{"formula": "Rb3K3Te2F2", "sg": "Fmmm", "xc": "DFT (LDA)", "volume per atom [Å^3/atom]": 28.9}
{"formula": "Mo2Si3C5", "sg": "R3m", "xc": "DFT (LDA)", "N(E) within ~0.2 eV of E_F [states/eV per atom]": 0.366}
{"formula": "BiAlTe3", "sg": "P21/m", "xc": "PET-OMAD-S (machine-learned potential)", "volume per atom [Å^3/atom]": 30.7}
{"formula": "ScGaAl2N4", "sg": "Cmmm", "case": "-0.75% uniaxial strain along [100]", "xc": "DFT-r2SCAN", "E_strain [meV atom⁻¹]": 0.684, "uniaxial stress σ (positive in tension) [GPa]": -3.135}